Computed values

Task: estimate the r²SCAN+rVV10 result for a free-standing (110) film of 5 cation layers cut from polar orthorhombic (Pmn21) HfO2 (indexed on a 3.4 × 5.1 × 3.8 Å cell, with 2 × (O replaced by NH) on each face per 47 Å² cell) (remark: not checked against measurements).
Answer: mean bond length of N bound to 4 cations (at the surface) 2.10 Å, mean Bader charge of N bound to 4 cations (at the surface) -1.67 e, mean bond length of NH2 bound to 2 cations (at the surface) 2.37 Å, mean Bader charge of NH2 bound to 2 cations (at the surface) -0.67 e, mean bond length of O bound to 2 cations (at the surface) 2.04 Å and mean Bader charge of O bound to 2 cations (at the surface) -1.31 e

Q: What does r²SCAN+rVV10 give for a free-standing (100) film of 6 cation layers cut from polar orthorhombic (Pca21) Hf0.5Zr0.5O2 (polar axis c, Hf and Zr in alternate planes, with 2 × (O replaced by NH) on each face per 26 Å² cell) (remark: not checked against measurements)?
A: The mean bond length of N bound to 4 cations (at the polarization's negative face) is 2.17 Å, the mean Bader charge of N bound to 4 cations (at the polarization's negative face) is -1.68 e, the mean bond length of NH2 bound to 2 cations (at the polarization's negative face) is 2.32 Å, the mean Bader charge of NH2 bound to 2 cations (at the polarization's negative face) is -0.67 e, the mean bond length of O bound to 2 cations (at the polarization's negative face) is 2.02 Å and the mean Bader charge of O bound to 2 cations (at the polarization's negative face) is -1.29 e.